La2H5 (space group I41/amd), r2SCAN structure / LAK / ρλ along the a axis at constant λ: 52.8 ×10⁻¹⁶ Ω m² / resistivity–mean free path product for transport along c, constant-λ approximation: 27.7 ×10⁻¹⁶ Ω m² / resistivity scaling figure of merit ρλ (constant-λ approximation, from orientation-averaged σ): 40.5 ×10⁻¹⁶ Ω m²
CsCl-type ruthenium aluminide, DFT-r2SCAN optimised crystal structure / LAK / ρ₀ × λ, isotropic constant electron mean free path: 5.59 ×10⁻¹⁶ Ω m²
Mg₄Rh₇As₆ (space group Im-3m), DFT-r2SCAN optimised crystal structure / HSE / ρ₀ × λ, isotropic constant electron mean free path: 30.0 ×10⁻¹⁶ Ω m²
Sr₃In₁₁ (space group Immm), r²SCAN geometry, a < b < c setting / LAK / ρλ along the a axis at constant λ: 18.2 ×10⁻¹⁶ Ω m² / product of bulk resistivity and electron mean free path for current along b, with constant mean free path: 25.8 ×10⁻¹⁶ Ω m² / resistivity–mean free path product for transport along c, constant-λ approximation: 19.3 ×10⁻¹⁶ Ω m² / resistivity scaling figure of merit ρλ (constant-λ approximation, from orientation-averaged σ): 20.6 ×10⁻¹⁶ Ω m²
LiAg₂Al (space group Fm-3m), DFT-r2SCAN optimised crystal structure / HSE / ρ₀ × λ, isotropic constant electron mean free path: 8.73 ×10⁻¹⁶ Ω m²
WRh₃ (space group P6₃/mmc), DFT-r2SCAN optimised crystal structure / r2SCAN + spin-orbit coupling / ρλ along the a axis at constant λ: 11.7 ×10⁻¹⁶ Ω m² / resistivity–mean free path product for transport along c, constant-λ approximation: 8.59 ×10⁻¹⁶ Ω m² / resistivity scaling figure of merit ρλ (constant-λ approximation, from orientation-averaged σ): 10.5 ×10⁻¹⁶ Ω m²
La₃Sn₄ (space group Cmcm), r²SCAN geometry, a < b < c setting / LAK / ρλ along the a axis at constant λ: 34.3 ×10⁻¹⁶ Ω m² / product of bulk resistivity and electron mean free path for current along b, with constant mean free path: 55.6 ×10⁻¹⁶ Ω m² / resistivity–mean free path product for transport along c, constant-λ approximation: 30.6 ×10⁻¹⁶ Ω m² / resistivity scaling figure of merit ρλ (constant-λ approximation, from orientation-averaged σ): 37.6 ×10⁻¹⁶ Ω m²
Mo₂IrB₂ (space group Pnnm), r2SCAN-optimized geometry with lattice parameters c < a < b / r²SCAN / ρλ along the a axis at constant λ: 18.8 ×10⁻¹⁶ Ω m² / product of bulk resistivity and electron mean free path for current along b, with constant mean free path: 11.4 ×10⁻¹⁶ Ω m² / resistivity–mean free path product for transport along c, constant-λ approximation: 16.9 ×10⁻¹⁶ Ω m² / resistivity scaling figure of merit ρλ (constant-λ approximation, from orientation-averaged σ): 15.0 ×10⁻¹⁶ Ω m²
Ni₂VGa (space group Fm-3m), DFT-r2SCAN optimised crystal structure / r²SCAN (remark: the lattice has imaginary phonons at 295 K in one or more functionals) / ρ₀ × λ, isotropic constant electron mean free path: 11.1 ×10⁻¹⁶ Ω m²
cubic Laves phase Al₂Lu (space group Fd-3m) / TASK (remark: not checked against measurements) / ρ₀ × λ, isotropic constant electron mean free path: 14.3 ×10⁻¹⁶ Ω m²
CaF2-type cobalt disilicide / GGA-PBEsol (remark: not checked against measurements) / ρ₀ × λ, isotropic constant electron mean free path: 9.22 ×10⁻¹⁶ Ω m²
Ti₂Sn₃ (space group Cmce), r2SCAN-relaxed structure, a < c < b / r2SCAN + spin-orbit coupling / ρλ along the a axis at constant λ: 34.0 ×10⁻¹⁶ Ω m² / product of bulk resistivity and electron mean free path for current along b, with constant mean free path: 60.3 ×10⁻¹⁶ Ω m² / resistivity–mean free path product for transport along c, constant-λ approximation: 25.3 ×10⁻¹⁶ Ω m² / resistivity scaling figure of merit ρλ (constant-λ approximation, from orientation-averaged σ): 35.1 ×10⁻¹⁶ Ω m²
Heusler Pd2ScAl (space group Fm-3m), r2SCAN structure / HSE (remark: the lattice has imaginary phonons at 295 K in one or more functionals) / ρ₀ × λ, isotropic constant electron mean free path: 9.51 ×10⁻¹⁶ Ω m²
BaPdSn₃ (space group I4mm), DFT-r2SCAN optimised crystal structure / r²SCAN / ρλ along the a axis at constant λ: 17.8 ×10⁻¹⁶ Ω m² / resistivity–mean free path product for transport along c, constant-λ approximation: 25.8 ×10⁻¹⁶ Ω m² / resistivity scaling figure of merit ρλ (constant-λ approximation, from orientation-averaged σ): 19.8 ×10⁻¹⁶ Ω m²
L12 NbZn₃ (space group Pm-3m) / HSE (remark: not checked against measurements) / ρ₀ × λ, isotropic constant electron mean free path: 14.9 ×10⁻¹⁶ Ω m²
ScAuAl (space group P-62c), r2SCAN structure / GGA-PBEsol / ρλ along the a axis at constant λ: 42.7 ×10⁻¹⁶ Ω m² / resistivity–mean free path product for transport along c, constant-λ approximation: 15.0 ×10⁻¹⁶ Ω m² / resistivity scaling figure of merit ρλ (constant-λ approximation, from orientation-averaged σ): 26.4 ×10⁻¹⁶ Ω m²
LaRh₃Ga₂ (space group P6/mmm), DFT-r2SCAN optimised crystal structure / r²SCAN / ρλ along the a axis at constant λ: 23.7 ×10⁻¹⁶ Ω m² / resistivity–mean free path product for transport along c, constant-λ approximation: 5.62 ×10⁻¹⁶ Ω m² / resistivity scaling figure of merit ρλ (constant-λ approximation, from orientation-averaged σ): 11.4 ×10⁻¹⁶ Ω m²
NbRh₃ (space group P6₃/mmc), DFT-r2SCAN optimised crystal structure / GGA-PBEsol / ρλ along the a axis at constant λ: 9.96 ×10⁻¹⁶ Ω m² / resistivity–mean free path product for transport along c, constant-λ approximation: 8.14 ×10⁻¹⁶ Ω m² / resistivity scaling figure of merit ρλ (constant-λ approximation, from orientation-averaged σ): 9.27 ×10⁻¹⁶ Ω m²
Ba₃Rh₄Ge₁₆ (space group I4/mmm), DFT-r2SCAN optimised crystal structure / GGA-PBEsol / ρλ along the a axis at constant λ: 18.6 ×10⁻¹⁶ Ω m² / resistivity–mean free path product for transport along c, constant-λ approximation: 34.2 ×10⁻¹⁶ Ω m² / resistivity scaling figure of merit ρλ (constant-λ approximation, from orientation-averaged σ): 22.0 ×10⁻¹⁶ Ω m²
hexagonal close-packed lead, DFT-r2SCAN optimised crystal structure / r²SCAN / ρλ along the a axis at constant λ: 9.02 ×10⁻¹⁶ Ω m² / resistivity–mean free path product for transport along c, constant-λ approximation: 7.81 ×10⁻¹⁶ Ω m² / resistivity scaling figure of merit ρλ (constant-λ approximation, from orientation-averaged σ): 8.58 ×10⁻¹⁶ Ω m²
Lu₅Sn₃ (space group P6₃/mcm), DFT-r2SCAN optimised crystal structure / r2SCAN + spin-orbit coupling / ρλ along the a axis at constant λ: 47.2 ×10⁻¹⁶ Ω m² / resistivity–mean free path product for transport along c, constant-λ approximation: 32.7 ×10⁻¹⁶ Ω m² / resistivity scaling figure of merit ρλ (constant-λ approximation, from orientation-averaged σ): 41.2 ×10⁻¹⁶ Ω m²
Rh₃Bi₂S₂ (space group C2/m), DFT structure at the r2SCAN level, a axis longest and c shortest / GGA-PBEsol / resistivity scaling figure of merit ρλ (constant-λ approximation, from orientation-averaged σ): 33.4 ×10⁻¹⁶ Ω m²
LaAuBi2 (space group P4/nmm), r2SCAN structure / HSE (remark: without dispersion, so weakly bound layers or chains may lie too far apart) / ρλ along the a axis at constant λ: 18.0 ×10⁻¹⁶ Ω m² / resistivity–mean free path product for transport along c, constant-λ approximation: 38.0 ×10⁻¹⁶ Ω m² / resistivity scaling figure of merit ρλ (constant-λ approximation, from orientation-averaged σ): 21.8 ×10⁻¹⁶ Ω m²
CaPdSn₂ (space group Cmcm), r2SCAN-relaxed structure, a < c < b / r²SCAN / ρλ along the a axis at constant λ: 20.2 ×10⁻¹⁶ Ω m² / product of bulk resistivity and electron mean free path for current along b, with constant mean free path: 19.1 ×10⁻¹⁶ Ω m² / resistivity–mean free path product for transport along c, constant-λ approximation: 15.3 ×10⁻¹⁶ Ω m² / resistivity scaling figure of merit ρλ (constant-λ approximation, from orientation-averaged σ): 17.9 ×10⁻¹⁶ Ω m²